Computed values

PET-OMAD-S (machine-learned potential) gives rhombohedral Cd₃MgSeTe₃ [R3m] an atomic volume of 32.3 A^3/atom.

PET-OMat-S (machine-learned potential) gives orthorhombic P₂Sc₃Se [Immm] an atomic volume of 19.3 A^3/atom.